Calculated properties

With r2SCAN meta-GGA, we obtain for Co1 Ni3 Ti8 [P4/mmm] an elastic constant (C11) of 255 GPa, an elastic constant (C12) of 86.7 GPa, an elastic constant (C13) of 116 GPa, an elastic constant (C33) of 199 GPa, an elastic constant (C44) of 79.3 GPa and an elastic constant (C66) of 62.6 GPa.
Calculations on Sr3Ge2B6O16 [P-1] with r2SCAN meta-GGA yield an electrons per atom (filled shells, Ge 4s) of 0.6, a band centre from the valence band top (filled shells, Ge 4s) of -8.04 eV, an electrons per atom (filled shells, Ge 4p) of 1.0, a band centre from the valence band top (filled shells, Ge 4p) of -4.75 eV, an electrons per atom (filled shells, B 2p) of 1.1 and a band centre from the valence band top (filled shells, B 2p) of -5.10 eV.
Calculations on I3 Re1 [P2_1/m] with r2SCAN+rVV10 yield a nearest neighbours (Re–Re) of 2.43 Å and a nearest neighbours (Re–I) of 2.59 Å.
With r2SCAN+rVV10, we obtain for C12H16Cl2N4O5 [P-1] a mean Bader charge (C) of 0.56 e, a mean Bader charge (H) of 0.40 e, a mean Bader charge (O) of -1.24 e, a mean Bader charge (N) of -1.33 e and a mean Bader charge (Cl) of -0.76 e.
Calculations on Mg1 Rh1 Sc2 [P4/mmm] with r2SCAN meta-GGA yield a plasma frequency of 4.18 eV, a rms Fermi velocity of 4.45 ×10⁵ m/s, a resistivity times mean free path of 13.5 ×10⁻¹⁶ Ω m², a lowest plasma frequency of 3.40 eV, a highest plasma frequency of 4.51 eV and a resistivity times mean free path along best axis of 12.2 ×10⁻¹⁶ Ω m².
With r2SCAN meta-GGA, we obtain for La2Ni2AsP [P-6m2] a unscreened plasma energy of free electrons of 2.65 eV, a least unscreened plasma energy over polarisations of 1.70 eV, a lowest plasmon of 14.45 eV, a sunlight absorbed by an opaque piece of 55 %, a daylight through a 10 nm film of 31 % and a width of hyperbolic range of 0.00 eV.
Calculations on Gd1 Np1 O1 P1 [Pmc2_1] with r2SCAN meta-GGA yield an electron density of states mass of 1.7 m_e, an effective density of conduction states at 300 K of 5.5e+19 per cm³, a distance to the next conduction band of its spin of 0.09 eV, a hole mass of 1.2 m_e, a hole density of states mass of 1.4 m_e and an effective density of valence states at 300 K of 4.3e+19 per cm³.
Calculations on Au6 Pt1 Sc2 [C2/m] with r2SCAN meta-GGA yield a reflectance (450 nm) of 47 %, a reflectance (550 nm) of 51 %, a reflectance (633 nm) of 51 % and a reflectance (650 nm) of 52 %.